| compound | system | functional | remark | result |
|---|---|---|---|---|
| amorphous ternary oxide containing indium and gallium in a mole ratio of 1 to 2 | O atom (bonded to 3 Ga at 1.82 to 1.95 Å), no defects, quench #7 | LAK on r²SCAN geometries | such values missed their lab check; a learned potential made the glass | quadrupole coupling C_Q of ¹⁷O 5.07 MHz |
| amorphous ternary oxide containing indium and gallium in a mole ratio of 2 to 1 | O atom (bonded to 4 In; 2.63 Å from the defect) at an O vacancy (charge 0; the missing O was bonded to 4 In; nearest metals In at 1.6 Å, In at 2.2 Å, In at 2.2 Å, In at 2.6 Å and In at 3.6 Å) | HSE06 on r²SCAN geometries | such values missed their lab check; a learned potential made the glass | quadrupole coupling C_Q of ¹⁷O -1.52 MHz |
| amorphous ternary oxide containing indium and zinc in a mole ratio of 2 to 1 | O atom (bonded to 1 In and 3 Zn; 3.11 Å from the defect) at an O vacancy holding one H (charge -1; as H on metal; the missing O was bonded to 2 In and 2 Zn; nearest metals Zn at 1.8 Å, In at 1.8 Å, Zn at 2.3 Å, In at 2.3 Å and Zn at 3.3 Å) | r2SCAN | such values missed their lab check; a learned potential made the glass; the structure isn't a minimum in HSE06; it may ionize in a larger cell; metals trap two of the electrons, and in HSE06 such forms are almost never as stable as charge +1 | quadrupole coupling C_Q of ¹⁷O 1.35 MHz; field-gradient asymmetry η 0.54 |
| amorphous In-Ga-Zn oxide (In:Ga:Zn = 10:1:1) | O atom (bonded to 3 In and 1 Ga; 3.39 Å from the defect) at an O vacancy holding one H (charge -1; as H on metal; the missing O was bonded to 4 In; nearest metals In at 2.0 Å, In at 2.0 Å, In at 2.5 Å, In at 2.5 Å and Zn at 3.4 Å) | r2SCAN | such values missed their lab check; a learned potential made the glass; it may ionize in a larger cell; metals trap two of the electrons, and in HSE06 such forms are almost never as stable as charge +1 | quadrupole coupling C_Q of ¹⁷O 1.88 MHz; field-gradient asymmetry η 0.84 |
| amorphous In-Ga-Zn-O (In:Ga:Zn = 2:1:1) | O atom (bonded to 2 In and 2 Zn; 3.87 Å from the defect) at an O vacancy holding one H (charge -1; as H on metal; the missing O was bonded to 1 Ga and 2 Zn; nearest metals Zn at 1.6 Å, Ga at 1.6 Å, Zn at 2.6 Å, Zn at 2.7 Å and Zn at 3.4 Å) | r2SCAN | such values missed their lab check; a learned potential made the glass; it may ionize in a larger cell; metals trap two of the electrons, and in HSE06 such forms are almost never as stable as charge +1 | quadrupole coupling C_Q of ¹⁷O 2.01 MHz; field-gradient asymmetry η 0.83 |
| amorphous In-Ga-Zn oxide (In:Ga:Zn = 2:1:3) | O atom (bonded to 2 In and 1 Zn; 3.97 Å from the defect) at an O vacancy holding one H (charge +1; as H on metal; the missing O was bonded to 1 In, 1 Ga and 1 Zn; nearest metals Zn at 1.9 Å, In at 2.2 Å, In at 3.0 Å, Zn at 3.1 Å and Zn at 3.1 Å) | r2SCAN | such values missed their lab check; a learned potential made the glass; includes a lasting rearrangement of the glass | quadrupole coupling C_Q of ¹⁷O 4.64 MHz; field-gradient asymmetry η 0.42 |
| amorphous In-Ga-Zn-O (In:Ga:Zn = 2:3:1) | O atom (bonded to 3 In; 2.85 Å from the defect) at interstitial H (charge -1; as a hydroxyl; nearest metals Ga at 2.5 Å, In at 2.7 Å, In at 2.8 Å, In at 3.0 Å and Ga at 3.0 Å) | r2SCAN | such values missed their lab check; a learned potential made the glass; it may ionize in a larger cell; metals trap two of the electrons, and in HSE06 such forms are almost never as stable as charge +1 | quadrupole coupling C_Q of ¹⁷O 4.37 MHz; field-gradient asymmetry η 0.24 |
| amorphous In-Zn oxide (In:Zn = 1:3) | O atom (bonded to 3 Zn; to 4 Zn without the defect; 2.17 Å from the defect) at an O vacancy (charge +2; the missing O was bonded to 4 Zn; nearest metals Zn at 1.9 Å, Zn at 2.1 Å, Zn at 2.4 Å, Zn at 2.9 Å and Zn at 2.9 Å) | r2SCAN | such values missed their lab check; a learned potential made the glass | quadrupole coupling C_Q of ¹⁷O 3.58 MHz; field-gradient asymmetry η 0.81 |